First-principles data

Crystal, Symmetry, System, Method, Remark, Result
Pd4Cu3In2, C2/m, "(010)-oriented surface, 6.0 Å thin film", HISS, doubtful, mean density of states in a window of roughly ±0.2 eV centred on EF 0.363 states/eV per atom
Hf3S4Te2, P3m1, "substitutional Ta on the Hf site (site 2 of 3), substitution level 1/12", rev-vdW-DF2, -, mean density of states in a window of roughly ±0.4 eV centred on EF 0.289 states/eV per atom
Cs2HgI4 (caesium tetraiodomercurate), P2_1, "neutral I vacancy defect (site 3 of 4), relative to the pure elements, supercell of 28 atoms", DFT-LDA, doubtful: it includes the strain energy of another functional's geometry, defect formation energy 2.35 eV
Al2BAs3, Imm2, "(010)-oriented surface, 11.4 Å thin film", r2SCAN meta-GGA, -, calculated VBM–CBM gap 0.85 eV